Simulation summary

crystal; symmetry; method; remark; result
HoGaO3; Pnma, no. 62; r2SCAN; -; "nearest-neighbour bond length d(Ga–O) 1.97 Å; nearest-neighbour bond length d(Ho–O) 2.22 Å"
Mg3PdGa; Pmmn, no. 59; r2SCAN; -; "unscreened Drude plasma frequency ħω_p 6.16 eV; lowest unscreened intraband plasma energy over electric-field directions 5.86 eV; lowest-energy plasmon 12.14 eV; quasi-static Q_LSPR (−ε1/ε2) at 633 nm 0.67; solar absorptance αs (opaque) 28 %; luminous transmittance of a 10 nm thick film 20 %"
CsRb2TlCl4; P2/m, no. 10; r2SCAN+rVV10; -; "m*_DOS (electrons) 0.76 m0; effective conduction band density of states (300 K) 1.7e+19 per cm³; energy difference between the first and second conduction bands 0.73 eV; mh* 5.2 m0; DOS effective mass m*_DOS (holes) 8.4 m0; NV (300 K) 6.1e+20 per cm³"
bismuth copper oxysulfide; C2221, no. 20; r2SCAN; -; "occupation n_2p per O atom 4.9; occupied O 2p band centre relative to the VBM -4.16 eV; occupation n_3p per S atom 4.9; occupied S 3p band centre relative to the VBM -2.84 eV"
Ba2BiIr3O12; C2/m, no. 12; r2SCAN; -; "Ba 5d partial density of states at the Fermi level per eV per Ba atom 0.047; Bi 6s partial density of states at the Fermi level per eV per Bi atom 0.069; Bi 6p partial density of states at the Fermi level per eV per Bi atom 0.088; Ir 5d partial density of states at the Fermi level per eV per Ir atom 0.88; O 2p partial density of states at the Fermi level per eV per O atom 0.23"
BiSb2; C2/m, no. 12; r2SCAN+rVV10; -; computed E_gap with SO coupling 0.00 eV
Cr3Ta8O24; Pmm2, no. 25; r2SCAN+U; -; formation enthalpy -3.0 eV atom⁻¹
Lu2Cu2In; P4/mbm, no. 127; r2SCAN; -; "hyperbolic bandwidth 0.00 eV; average interband dielectric loss factor ε″ over the 800–2500 nm band 30"
C18H15NO6; P-1, no. 2; r2SCAN+rVV10; -; energy separation ΔE to the next valence band 0.01 eV
Ba2Pd6BiAs; R-3m, no. 166; r2SCAN; -; "G 19.3 GPa; E-modulus 53.5 GPa; Poisson's ratio ν 0.39; calculated density 8.40 g cm⁻³; bulk modulus B 77.4 GPa; AU 1.5"
PrV2Al20; Fd-3m, no. 227; r2SCAN; -; bulk elastic modulus 99 GPa
HfTaMn2; P4/mmm, no. 123; r2SCAN; -; "log-log slope of magnetic moment versus volume 4.73; bulk modulus B 201 GPa"
SrAu2Ga2Sn; P-3m1, no. 164; r2SCAN; metallic, and in good metals electrons carry most of the heat; "bulk/shear modulus ratio 3.62; vl 3.02 km/s; shear sound velocity 1.36 km/s; average acoustic velocity 1.53 km/s; characteristic Debye temperature Θ 161 K; minimum lattice thermal conductivity κ_min 0.40 W m⁻¹ K⁻¹"
Sc5Ru6Si; Immm, no. 71; r2SCAN; -; "G 68.2 GPa; E-modulus 180 GPa; Poisson's ratio ν 0.32; calculated density 7.66 g cm⁻³; bulk modulus B 167 GPa; AU 0.38"
BaTi2TeO8; C2/m, no. 12; r2SCAN; -; "m*_DOS (electrons) 11 m0; effective conduction band density of states (300 K) 8.8e+20 per cm³; energy difference between the first and second conduction bands 1.00 eV; mh* 2.5 m0; DOS effective mass m*_DOS (holes) 4.5 m0; NV (300 K) 2.4e+20 per cm³"
ScMgPtGa; F-43m, no. 216; r2SCAN; -; "Sc 3d partial density of states at the Fermi level per eV per Sc atom 0.78; Pt 5d partial density of states at the Fermi level per eV per Pt atom 0.28; Ga 4s partial density of states at the Fermi level per eV per Ga atom 0.047; Ga 4p partial density of states at the Fermi level per eV per Ga atom 0.38"
Pr4Si3S12; R3c, no. 161; r2SCAN; -; "occupation n_5d per Pr atom 1.7; occupation n_3p per Si atom 2.2; occupation n_3p per S atom 4.7; occupied S 3p band centre relative to the VBM -2.20 eV"
Tm2CdGe2; P4/mbm; r2SCAN; -; formation enthalpy -0.8 eV atom⁻¹
Pa2Os3Si; R-3m, no. 166; r2SCAN; -; "average Bader volume of Pa 18.4 Å³; average Bader volume of Os 18.6 Å³; average Bader volume of Si 11.5 Å³"
CoNi8Rh4; C2/m, no. 12; r2SCAN; -; "ρ × λ (worst axis) 11.6 ×10⁻¹⁶ Ω m²; charge-current spin polarization Pj 31 %"
TaFe2Ni; P4/mmm, no. 123; r2SCAN; -; "reflectance (λ = 450 nm) 58 %; reflectance (λ = 550 nm) 60 %; reflectance (λ = 633 nm) 55 %; reflectance (λ = 650 nm) 55 %"
RbI2Br; Cm, no. 8; r2SCAN+rVV10; -; effective mass of electrons 0.91 m0
Ba2Pd6BiSb; C2/m, no. 12; r2SCAN+rVV10; -; formation enthalpy -0.6 eV atom⁻¹
Ac2MgNpS6; P21/c; r2SCAN+rVV10; -; magnetization 0.14 T